When Br6 Cd1 Ge1 [R-3] (on the lattice of CdSiBr6) is calculated with DFT (PBEsol), the calculated min. direct gap is 0.563 eV. When Cd1 Se1 Te2 Zn2 [I-4m2] is calculated with r2SCAN meta-GGA (remark: without LO-TO splitting), the ω_max(Γ) is 193 cm-1.